Computed values

With DFT (LDA), we obtain for AuCu$_4$(10$\bar{1}$1) surface [R$\bar{3}$m, #166] (4.6 Å thick layer) a density of states within about 0.2 eV of the Fermi level of 0.301 states/eV per atom. With revPBE, we obtain for a sheet of ordered W$_{0.5}$Mo$_{0.5}$Te$_2$ [Pmn2$_1$, #31] (1L) a density of states within about 0.2 eV of the Fermi level of 0.188 states/eV per atom. Calculations on the (110) surface of Nb [Im-3m] (4.7 Å film) with DFT-PBE yield a density of states within about 0.2 eV of the Fermi level of 1.390 states/eV per atom. Calculations on Cu3Sn [P63/mmc] with DFT-r2SCAN yield a density of states within about 0.2 eV of the Fermi level of 0.248 states/eV per atom. Calculations on AlZr(11$\bar{2}$0) surface [P$\bar{6}$m2, #187] (10.8 Å thick layer) with DFT-PBE yield a density of states within about 0.2 eV of the Fermi level of 0.790 states/eV per atom. Calculations on AuCu3-type LuPd$_3$(111) surface (4.6 Å thick layer) with DFT-PBE yield a density of states within about 0.2 eV of the Fermi level of 0.602 states/eV per atom. With DFT-r2SCAN, we obtain for WTiO$_4$(100) surface [I$\bar{4}$m2, #119] (5.8 Å thick layer) a density of states within about 0.2 eV of the Fermi level of 0.293 states/eV per atom. Calculations on a (10-10) film of PdTe$_2$ (approx. thickness 10 Å, S instead of the outermost Te) with DFT-PBEsol yield a density of states within about 0.2 eV of the Fermi level of 0.532 states/eV per atom.